When MgCr2SnSe6 [R3] is calculated with r2SCAN, the 11 component of the elastic stiffness tensor in Voigt notation is 123 GPa, the 12 component of the elastic stiffness tensor in Voigt notation is 49.1 GPa, the 13 component of the elastic stiffness tensor in Voigt notation is 47.9 GPa, the 33 component of the elastic stiffness tensor in Voigt notation is 109 GPa, the 44 component of the elastic stiffness tensor in Voigt notation is 42.2 GPa and the 14 component of the elastic stiffness tensor in Voigt notation is -5.7 GPa.

When TaVCrRu [P4mm] is calculated with r2SCAN, the 11 component of the elastic stiffness tensor in Voigt notation is 470 GPa, the 12 component of the elastic stiffness tensor in Voigt notation is 134 GPa, the 13 component of the elastic stiffness tensor in Voigt notation is 151 GPa, the 33 component of the elastic stiffness tensor in Voigt notation is 478 GPa, the 44 component of the elastic stiffness tensor in Voigt notation is 79.3 GPa and the 66 component of the elastic stiffness tensor in Voigt notation is 87.5 GPa.

When Ca2HfTiO6 [P2_1/c, no. 14] is calculated with r2SCAN, the 46 component of the elastic stiffness tensor in Voigt notation is 5.3 GPa.

We ran r2SCAN on Sc2ZrIn [P4/mmm, no. 123] and found that its 11 component of the elastic stiffness tensor in Voigt notation is 110 GPa, its 12 component of the elastic stiffness tensor in Voigt notation is 57.0 GPa, its 13 component of the elastic stiffness tensor in Voigt notation is 56.0 GPa, its 33 component of the elastic stiffness tensor in Voigt notation is 113 GPa, its 44 component of the elastic stiffness tensor in Voigt notation is 63.2 GPa and its 66 component of the elastic stiffness tensor in Voigt notation is 71.6 GPa.

When PdSeS [P2_12_12_1, no. 19] is calculated with r²SCAN+rVV10, the 44 component of the elastic stiffness tensor in Voigt notation is 5.1 GPa, the 55 component of the elastic stiffness tensor in Voigt notation is 8.7 GPa and the 66 component of the elastic stiffness tensor in Voigt notation is 57.7 GPa.

We ran r2SCAN on V2Te3 [P-1, no. 2] and found that its 11 component of the elastic stiffness tensor in Voigt notation is 89.0 GPa, its 12 component of the elastic stiffness tensor in Voigt notation is 29.0 GPa, its 13 component of the elastic stiffness tensor in Voigt notation is 24.0 GPa, its 22 component of the elastic stiffness tensor in Voigt notation is 89.7 GPa, its 23 component of the elastic stiffness tensor in Voigt notation is 30.7 GPa and its 33 component of the elastic stiffness tensor in Voigt notation is 108 GPa.

We ran r²SCAN+U on BaCo(CO3)2 [P-1, no. 2] and found that its 44 component of the elastic stiffness tensor in Voigt notation is 20.1 GPa, its 55 component of the elastic stiffness tensor in Voigt notation is 19.7 GPa, its 66 component of the elastic stiffness tensor in Voigt notation is 51.0 GPa, its 14 component of the elastic stiffness tensor in Voigt notation is -15.2 GPa, its 15 component of the elastic stiffness tensor in Voigt notation is 8.0 GPa and its 16 component of the elastic stiffness tensor in Voigt notation is 2.2 GPa.

We ran r2SCAN on LiZn13 [Fm-3c] and found that its 11 component of the elastic stiffness tensor in Voigt notation is 174 GPa, its 12 component of the elastic stiffness tensor in Voigt notation is 33.9 GPa and its 44 component of the elastic stiffness tensor in Voigt notation is 43.5 GPa.

When Ba2AuZn7 [P-4m2, no. 115] is calculated with r2SCAN, the 11 component of the elastic stiffness tensor in Voigt notation is 78.2 GPa, the 12 component of the elastic stiffness tensor in Voigt notation is 23.1 GPa, the 13 component of the elastic stiffness tensor in Voigt notation is 44.5 GPa, the 33 component of the elastic stiffness tensor in Voigt notation is 45.6 GPa, the 44 component of the elastic stiffness tensor in Voigt notation is 17.1 GPa and the 66 component of the elastic stiffness tensor in Voigt notation is 2.8 GPa.

When LaMn4Si2 [Cmmm, no. 65] is calculated with r2SCAN, the 11 component of the elastic stiffness tensor in Voigt notation is 162 GPa, the 12 component of the elastic stiffness tensor in Voigt notation is 52.3 GPa, the 13 component of the elastic stiffness tensor in Voigt notation is 43.6 GPa, the 22 component of the elastic stiffness tensor in Voigt notation is 122 GPa, the 23 component of the elastic stiffness tensor in Voigt notation is 50.6 GPa and the 33 component of the elastic stiffness tensor in Voigt notation is 166 GPa.

We ran r2SCAN on VSb [Pnma, no. 62] and found that its 11 component of the elastic stiffness tensor in Voigt notation is 143 GPa, its 12 component of the elastic stiffness tensor in Voigt notation is 62.8 GPa, its 13 component of the elastic stiffness tensor in Voigt notation is 66.5 GPa, its 22 component of the elastic stiffness tensor in Voigt notation is 106 GPa, its 23 component of the elastic stiffness tensor in Voigt notation is 46.3 GPa and its 33 component of the elastic stiffness tensor in Voigt notation is 139 GPa.

We ran r2SCAN on Sr2Pd4ZnGa3 [P-4m2, no. 115] and found that its 11 component of the elastic stiffness tensor in Voigt notation is 119 GPa, its 12 component of the elastic stiffness tensor in Voigt notation is 56.2 GPa, its 13 component of the elastic stiffness tensor in Voigt notation is 81.0 GPa, its 33 component of the elastic stiffness tensor in Voigt notation is 106 GPa, its 44 component of the elastic stiffness tensor in Voigt notation is 30.3 GPa and its 66 component of the elastic stiffness tensor in Voigt notation is 8.4 GPa.

We ran r2SCAN on Y2Si [Cmcm, no. 63] and found that its 11 component of the elastic stiffness tensor in Voigt notation is 141 GPa, its 12 component of the elastic stiffness tensor in Voigt notation is 60.3 GPa, its 13 component of the elastic stiffness tensor in Voigt notation is 33.5 GPa, its 22 component of the elastic stiffness tensor in Voigt notation is 84.5 GPa, its 23 component of the elastic stiffness tensor in Voigt notation is 33.9 GPa and its 33 component of the elastic stiffness tensor in Voigt notation is 106 GPa.

When CaGe2NbO7 [C2, no. 5] is calculated with r2SCAN, the 46 component of the elastic stiffness tensor in Voigt notation is 28.3 GPa.

We ran r²SCAN+rVV10 on Ti2Te3 [R-3, no. 148] and found that its 11 component of the elastic stiffness tensor in Voigt notation is 97.2 GPa, its 12 component of the elastic stiffness tensor in Voigt notation is 25.0 GPa, its 13 component of the elastic stiffness tensor in Voigt notation is 33.4 GPa, its 33 component of the elastic stiffness tensor in Voigt notation is 92.4 GPa, its 44 component of the elastic stiffness tensor in Voigt notation is 55.0 GPa and its 14 component of the elastic stiffness tensor in Voigt notation is 1.3 GPa.

We ran r2SCAN on Sr6NiAu2 [R-3, no. 148] and found that its 11 component of the elastic stiffness tensor in Voigt notation is 28.2 GPa, its 12 component of the elastic stiffness tensor in Voigt notation is 10.1 GPa, its 13 component of the elastic stiffness tensor in Voigt notation is 11.9 GPa, its 33 component of the elastic stiffness tensor in Voigt notation is 30.8 GPa, its 44 component of the elastic stiffness tensor in Voigt notation is 9.4 GPa and its 14 component of the elastic stiffness tensor in Voigt notation is 1.8 GPa.

When La4Mg3Ir2 [P2/m, no. 10] is calculated with r2SCAN, the 46 component of the elastic stiffness tensor in Voigt notation is -0.7 GPa.

We ran r2SCAN on FeCo8 [I4/mmm, no. 139] and found that its 11 component of the elastic stiffness tensor in Voigt notation is 352 GPa, its 12 component of the elastic stiffness tensor in Voigt notation is 86.1 GPa, its 13 component of the elastic stiffness tensor in Voigt notation is 179 GPa, its 33 component of the elastic stiffness tensor in Voigt notation is 256 GPa, its 44 component of the elastic stiffness tensor in Voigt notation is 140 GPa and its 66 component of the elastic stiffness tensor in Voigt notation is 34.1 GPa.

We ran r2SCAN on ScHf3N4 [Pm-3m, no. 221] and found that its 11 component of the elastic stiffness tensor in Voigt notation is 571 GPa, its 12 component of the elastic stiffness tensor in Voigt notation is 117 GPa and its 44 component of the elastic stiffness tensor in Voigt notation is 159 GPa.

When Y2MgF8 [C2/m, no. 12] is calculated with r2SCAN, the 46 component of the elastic stiffness tensor in Voigt notation is 16.9 GPa.

We ran r²SCAN+rVV10 on SrAu2GeS4 [I222] and found that its 44 component of the elastic stiffness tensor in Voigt notation is 4.4 GPa, its 55 component of the elastic stiffness tensor in Voigt notation is 13.9 GPa and its 66 component of the elastic stiffness tensor in Voigt notation is 9.0 GPa.

When MgAl2TeO6 [C2/c] is calculated with r2SCAN, the 46 component of the elastic stiffness tensor in Voigt notation is 6.7 GPa.

When BaZnSbF [P4/nmm, no. 129] is calculated with r2SCAN, the 11 component of the elastic stiffness tensor in Voigt notation is 97.2 GPa, the 12 component of the elastic stiffness tensor in Voigt notation is 21.6 GPa, the 13 component of the elastic stiffness tensor in Voigt notation is 34.2 GPa, the 33 component of the elastic stiffness tensor in Voigt notation is 55.0 GPa, the 44 component of the elastic stiffness tensor in Voigt notation is 16.4 GPa and the 66 component of the elastic stiffness tensor in Voigt notation is 19.8 GPa.

We ran r2SCAN on IrInSn [F-43m, no. 216] and found that its 11 component of the elastic stiffness tensor in Voigt notation is 174 GPa, its 12 component of the elastic stiffness tensor in Voigt notation is 103 GPa and its 44 component of the elastic stiffness tensor in Voigt notation is 39.0 GPa.

When Ba6RhPt2Ag [R3, no. 146] is calculated with r2SCAN, the 11 component of the elastic stiffness tensor in Voigt notation is 35.0 GPa, the 12 component of the elastic stiffness tensor in Voigt notation is 18.0 GPa, the 13 component of the elastic stiffness tensor in Voigt notation is 17.6 GPa, the 33 component of the elastic stiffness tensor in Voigt notation is 33.8 GPa, the 44 component of the elastic stiffness tensor in Voigt notation is 11.9 GPa and the 14 component of the elastic stiffness tensor in Voigt notation is -1.2 GPa.

We ran r2SCAN on Pt3In2Si [Cmcm, no. 63] and found that its 44 component of the elastic stiffness tensor in Voigt notation is 73.2 GPa, its 55 component of the elastic stiffness tensor in Voigt notation is 60.2 GPa and its 66 component of the elastic stiffness tensor in Voigt notation is 24.3 GPa.

We ran r2SCAN on RhGeSe [P2_1, no. 4] and found that its 46 component of the elastic stiffness tensor in Voigt notation is -18.5 GPa.

When Ta6O [C2/m] is calculated with r2SCAN, the 46 component of the elastic stiffness tensor in Voigt notation is 2.9 GPa.

We ran r2SCAN on PrIr4B4 [P42/n] and found that its 16 component of the elastic stiffness tensor in Voigt notation is 25.3 GPa.

We ran r2SCAN on Cr2VTe4 [C2/m, no. 12] and found that its 44 component of the elastic stiffness tensor in Voigt notation is 37.9 GPa, its 55 component of the elastic stiffness tensor in Voigt notation is 31.9 GPa, its 66 component of the elastic stiffness tensor in Voigt notation is 34.4 GPa, its 15 component of the elastic stiffness tensor in Voigt notation is -10.1 GPa, its 25 component of the elastic stiffness tensor in Voigt notation is 6.6 GPa and its 35 component of the elastic stiffness tensor in Voigt notation is 6.4 GPa.

When ScNbMo4 [F-43m, no. 216] is calculated with r2SCAN, the 11 component of the elastic stiffness tensor in Voigt notation is 274 GPa, the 12 component of the elastic stiffness tensor in Voigt notation is 163 GPa and the 44 component of the elastic stiffness tensor in Voigt notation is 77.3 GPa.

When Sr2Mg2Pd [C2/c] is calculated with r2SCAN, the 44 component of the elastic stiffness tensor in Voigt notation is 16.2 GPa, the 55 component of the elastic stiffness tensor in Voigt notation is 14.7 GPa, the 66 component of the elastic stiffness tensor in Voigt notation is 7.4 GPa, the 15 component of the elastic stiffness tensor in Voigt notation is -6.1 GPa, the 25 component of the elastic stiffness tensor in Voigt notation is 3.0 GPa and the 35 component of the elastic stiffness tensor in Voigt notation is -1.6 GPa.